Calculated properties

Formula & Symmetry & Theory & Bulk modulus B [GPa] \\
\hline
Pd₃Ba₈As & R3̄m, no. 166 & r²SCAN+rVV10 & 14 \\